Compound  Functional  Remark  Result
Ti2N (210) (P4_2/mnm)/CuAl2 (101) (I4/mcm) interface  r2SCAN+rVV10  -  separation work 3.24 J/m^2; shortest nearest-neighbor distance across the interface 2.03 Å; contact potential -0.752 eV
Zr (10-10) (P6_3/mmc)/Cu3Al (001) (Pmmn) interface  r2SCAN+rVV10  -  separation work 3.28 J/m^2; shortest nearest-neighbor distance across the interface 2.62 Å; contact potential -1.11 eV
Fm-3m VH2(111) on I4/mmm WSi2(110), fit 2  r2SCAN+rVV10  -  separation work 2.83 J/m^2; shortest nearest-neighbor distance across the interface 1.91 Å; contact potential 0.165 eV
Fm-3m TiC(100) on F-43m BN(110)  r2SCAN+rVV10 with HSE06 band edges  this method failed a lab check: a barrier's change between two metals on one substrate  n-type Schottky barrier height 2.28 eV; p-type Schottky barrier height 3.51 eV